Computed values

With PET-OMAD-S (machine-learned potential), we obtain for In3Ga3Al2Sb8 (space group R3m) a bulk modulus of 45 GPa.
Calculations on Zr2S (space group #194) with DFT (PBEsol) (remark: without LO-TO splitting) yield a highest zone-center phonon frequency of 330 cm-1.
Calculations on MgCdHg2Se4 (space group #121) (-1.6% uniaxial strain parallel to [100]) with PBE0 yield a lowest optical phonon at the zone centre (negative if imaginary) of 26.32 cm⁻¹.
Calculations on 4H hexagonal Ag (-2% (0001) biaxial strain) with r2SCAN meta-GGA (remark: without LO-TO splitting) yield a highest zone-center phonon frequency of 166 cm-1.
With PET-OMAD-S (machine-learned potential), we obtain for HfNb2Mo5 (space group I4/mmm) a bulk modulus of 202 GPa.
Calculations on Sc2GaN3 (space group #164) (-0.5% (0001) biaxial strain) with r2SCAN meta-GGA yield a calculated band gap of 1.2 eV.
With TM, we obtain for ScPtNiGa (space group #187) a calculated band gap of 0.0 eV.
Calculations on CuScCl4 (space group #82) with r²SCAN+D3(BJ)+SOC yield a mean electron effective mass of 2.34 m_e.
With DFT-LDA, we obtain for Cs2CaI2Cl2 (space group #139) a volume of 42 Å³/atom.
With r2SCAN meta-GGA, we obtain for epsilon-Cu3Sn (space group #59) (+0.8% (001) biaxial strain) (remark: without LO-TO splitting) a highest zone-center phonon frequency of 213 cm-1.
With PET-MAD-S 1.6 (machine-learned potential), we obtain for BaMgAg2Te2F2 (space group #99) a lowest optical phonon at the zone centre (negative if imaginary) of -168.8 cm⁻¹.
Calculations on PtAu4 (space group #87) with r2SCAN meta-GGA (remark: doubtful) yield a density of states within about 0.4 eV of the Fermi level of 0.349 states/eV per atom.
Calculations on Cs3RbAuI2Cl (space group #6) with DFT (PBEsol) (remark: doubtful) yield a mean electron effective mass of 0.63 m_e.
Calculations on La2AuCu (space group #6) with r²SCAN+D3(BJ)-ATM+SOC yield a formation energy of -0.5 eV/atom.
Calculations on MgHgBeS3 (space group #44) (-4.5% (001) biaxial strain) with r2SCAN meta-GGA yield an energy relative to the unstrained cell of 22.27 meV/atom and a mean in-plane stress, positive in tension of -4.078 GPa.
Calculations on Cs2ScInTe4 (space group #5) with r²SCAN+D3(BJ)-ATM yield a calculated smallest direct gap of 2.312 eV.